V3PdCu (I4mm) / HSEsol / calculated band gap: 0.00 eV
Hf3Pt2PdZnIn2 (Amm2), (010) slab, film 6.4 angstroms in thickness / r2SCAN+SOC / calculated band gap: 0.00 eV
FeIrPt6 (I4/mmm), (100) slab, film 5.8 angstroms in thickness / HSE06 / calculated band gap: 0.00 eV
Ag2SiTe3 (Imm2), (010) slab, film 6.5 angstroms in thickness / LDA / calculated band gap: 0.00 eV
LaCrAs2, (11-20) film, about 8 Å thick (on the ordered crystal's own axes) / HSEsol / calculated band gap: 0.00 eV
Rb3AuI2 (I4/mmm), (100) slab, film 10.2 angstroms in thickness / HSE06 / calculated band gap: 3.37 eV
Fe4Pd5 (I4/mmm) / r2SCAN / calculated band gap: 0.00 eV
WTi2SiC4 (P3m1), (11-20) slab, film 4.8 angstroms in thickness / LDA / calculated band gap: 0.33 eV
InBiSe2 (R3m), (11-20) slab, film 4.2 angstroms in thickness / r2SCAN / calculated band gap: 1.82 eV
Hf2Al (I4/mcm), (100) slab, film 13.5 angstroms in thickness / HSE06 / calculated band gap: 0.00 eV
Zr2AuGe2 (P4/mbm), (100) slab, film 3.4 angstroms in thickness / HISS / calculated band gap: 0.00 eV
Hf4RhCu (P4/mmm) / HSE06 / calculated band gap: 0.00 eV